{"compound": "Si(111) with one H bonded to every outermost Si atom", "system": "etch step (*Si)SiHF2 → *SiH + SiF2(g) (SiF2 leaving), lateral cell area of 1.15 nm²", "method": "transition-state theory on ωB97M-V//r²SCAN+rVV10", "remark": "r2SCAN+rVV10 missed its lab check on barriers", "log10 of the rate coefficient for barrier crossing in s⁻¹ at 25 °C": -26.1, "log10 of the rate coefficient for barrier crossing in s⁻¹ at 250 °C": -9.3, "log10 of the rate coefficient for barrier crossing in s⁻¹ at 600 °C": -0.4}